Simulation summary

[ωB97M-V/C-PCM//B3LYP-D4] the aqueous cleavage of the Si-C bond of Si(CH2SiH3)(OH)2-CH2SiH3 (a cluster model of SiC or SiCO) by water, 3 further explicit waters, in pure water, direct path with no adduct (remark: this method missed its lab check): Gibbs energy of the reactant complex relative to the separated reactants (25 °C) = 7.8 kJ/mol, Gibbs energy of the transition state relative to the separated reactants (Si-O forms, Si-C breaks and 4 H transfers, 25 °C) = 193.8 kJ/mol, Gibbs energy of the product complex relative to the separated reactants (25 °C) = -72.1 kJ/mol
[ωB97M-V/SMD//B3LYP-D4] reaction Si(OSiH3)F2-OSiH3 + HF + HCl (aq, Si-O cleavage, SiO2 cluster model), microsolvated by 3 additional H2O, c(preassociated etchant) = 1 mol/L, associative path (remark: this method missed its lab check): Gibbs energy of the reactant complex relative to the separated reactants (25 °C) = 22.5 kJ/mol, Gibbs energy of the first transition state relative to the separated reactants (Si-F forms and H transfer, 25 °C) = 47.4 kJ/mol, Gibbs energy of the first intermediate relative to the separated reactants (adduct, 25 °C) = 35.9 kJ/mol, Gibbs energy of the second transition state relative to the separated reactants (H transfer, 25 °C) = 43.0 kJ/mol, Gibbs energy of the second intermediate relative to the separated reactants (adduct, 25 °C) = 36.6 kJ/mol, Gibbs energy of the third transition state relative to the separated reactants (Si-O breaks, 25 °C) = 44.3 kJ/mol
[ωB97M-V/C-PCM//B3LYP-D4] the aqueous cleavage of the Si-C bond of Si(OH)3-C(SiH3)3 (a cluster model of SiC or SiCO) by HF, 3 further explicit waters, etchant at 1 mol/L, associative path (remark: this method missed its lab check): Gibbs energy of the reactant complex relative to the separated reactants (25 °C) = 17.3 kJ/mol, Gibbs energy of the first transition state relative to the separated reactants (Si-F forms, 25 °C) = 83.4 kJ/mol, Gibbs energy of the first intermediate relative to the separated reactants (adduct, 25 °C) = 45.7 kJ/mol, Gibbs energy of the second intermediate relative to the separated reactants (with the bond broken and a new group on the center, 25 °C) = 112.0 kJ/mol, Gibbs energy of the third transition state relative to the separated reactants (3 H transfers, 25 °C) = 123.0 kJ/mol, Gibbs energy of the product complex relative to the separated reactants (25 °C) = -69.8 kJ/mol
[r²SCAN-D4/SMD//B3LYP-D4] the aqueous cleavage of the Si-Ge bond of Si(OSiH3)2(GeH3)-GeH3 (a cluster model of SiGe under its native oxide) by F⁻, 3 further explicit waters, etchant at 1 mol/L, associative path (remark: this method missed its lab check): Gibbs energy of the reactant complex relative to the separated reactants (25 °C) = 40.5 kJ/mol, Gibbs energy of the first intermediate relative to the separated reactants (adduct, 25 °C) = 25.1 kJ/mol, Gibbs energy of the second transition state relative to the separated reactants (Si-Ge breaks, 25 °C) = 39.1 kJ/mol, Gibbs energy of the second intermediate relative to the separated reactants (with the bond broken and a new group on the center, 25 °C) = 20.6 kJ/mol, Gibbs energy of the third intermediate relative to the separated reactants (with the bond broken and a new group on the center, 25 °C) = 31.6 kJ/mol, Gibbs energy of the product complex relative to the separated reactants (25 °C) = -66.5 kJ/mol